Simulation summary

PBEsol run on ordered Sn0.75Ge0.75Si1.5N4 [P1], biaxially strained by -2.25% in the (010) plane (remark: doubtful) finished: hole mass (harmonic mean over directions) = 1.509 m_e
PBE run on Ge3N4 [P31c] (remark: doubtful) finished: hole mass (harmonic mean over directions) = 1.419 m_e
PBEsol run on Sr2TiMnO6 [Fm-3m] (remark: not the ground state; doubtful) finished: hole mass (harmonic mean over directions) = 2.830 m_e
LDA run on ordered Ga0.5Al0.5BAs2 [Pmm2] finished: hole mass (harmonic mean over directions) = 0.750 m_e
r2SCAN run on FePI [Pmn21] finished: hole mass (harmonic mean over directions) = 0.635 m_e
LDA run on Sn2SeTe [Pmn21] finished: hole mass (harmonic mean over directions) = 0.202 m_e
r2SCAN+rVV10 run on Ba3Sn2TiO9 [P4/mmm], biaxially strained by +1.6% in the (100) plane finished: hole mass (harmonic mean over directions) = 1.796 m_e
PBE run on ordered Hf0.5Ti0.5O2 [Pmn21], at 6 GPa finished: hole mass (harmonic mean over directions) = 2.031 m_e
r2SCAN run on MgSiO3 [R3c], biaxially strained by -2.4% in the (0001) plane finished: hole mass (harmonic mean over directions) = 1.691 m_e
GFN1-xTB (tight binding) run on GeSi6 [R3m], +2% biaxial strain in the (0001) plane, other dimensions held finished: hole mass (harmonic mean over directions) = 0.303 m_e, energy relative to the unstrained cell = 10.36 meV/atom, mean in-plane stress, positive in tension = 3.473 GPa
optB86b-vdW run on ScInO3 [R32], biaxially strained by +2% in the (0001) plane finished: hole mass (harmonic mean over directions) = 1.532 m_e
PBE+D3 run on ordered Ga0.8Al0.2Sb0.2As0.8 [I-4m2] (remark: doubtful: the gap is so narrow that the bands may be inverted) finished: hole mass (harmonic mean over directions) = 0.063 m_e
PBEsol run on BaPbZr2O6 [I4mm] (remark: doubtful) finished: hole mass (harmonic mean over directions) = 1.088 m_e
PBE run on TaO2F [P42/mmc], at 4.5 GPa (remark: doubtful) finished: hole mass (harmonic mean over directions) = 2.198 m_e
mBJ run on ordered Mg0.4Zn0.6Se0.2Te0.8 [R3m] finished: hole mass (harmonic mean over directions) = 0.451 m_e
SCAN run on Sc5In2N7 [C2/m] (remark: doubtful) finished: hole mass (harmonic mean over directions) = 0.649 m_e